1. amorphous 10:1:1 indium-gallium-zinc oxide, In atom (bonded to 5 O; to 6 O without the defect; 3.17 Å from the defect) at an O vacancy (charge +2; the missing O was bonded to 3 In; nearest metals In at 2.3 Å, In at 2.3 Å, In at 2.5 Å, In at 3.1 Å and In at 3.2 Å): DFT (r2SCAN) (remark: such values missed their lab check, which had only other elements; a learned potential made the glass) C_Q (e²qQ/h) of ¹¹⁵In 185 MHz, ηQ 0.61
2. cyclic adsorbate cyclo[CH2CH2CH2CH2CH2] on a Ni(111) slab: rev-vdW-DF2 maximum C-C bond length within the adsorbate 1.55 angstrom
3. gaseous IrFCl, name: chlorofluoroiridium: ωB97M-V//ωB97X-D3(BJ) (remark: the doublet is spin-contaminated, so the true gap may differ much) electronic energy difference E(doublet) − E(quartet) 0.49 eV
4. rearranged, initially bare β-Ga2O3(010) with 5.1 O/nm² each replaced by 2 Br, 1.37 nm² cell: r²SCAN+rVV10 (remark: a rebuilt layer, which a real surface needn't reach) pre-modification mean Bader charge, lifted surface Ga bonded to 4 added Br 1.88 e, average Bader charge after modification on lifted surface Ga bonded to 4 added Br 1.41 e